Calculated properties

Calculations on TiPtSe<sub>2</sub>Te<sub>2</sub> (space group P-3m1, no. 164) (at 2 GPa) with WC yield a magnetization M of 0.05 μB per atom.
Calculations on PbAs<sub>2</sub>S<sub>2</sub>Te<sub>2</sub> (space group R3m, no. 160) with DFT (LDA) (remark: without LO-TO splitting) yield an ω<sub>max</sub>(Γ) of 230 cm^-1.
In the lab, ZnS (F-43m) shows a band gap of 3.8 eV (cubic, single crystal). Calculations on sphalerite (zinc(II) sulfide) with PBE0@PBE yield a theoretical energy band gap of 4.29 eV.
With DFT-PBEsol, we obtain for aktashite (Cu<sub>6</sub>Hg<sub>3</sub>As<sub>4</sub>S<sub>12</sub>) (+1% uniaxial strain along [0001]) a theoretical energy band gap of 0.19 eV.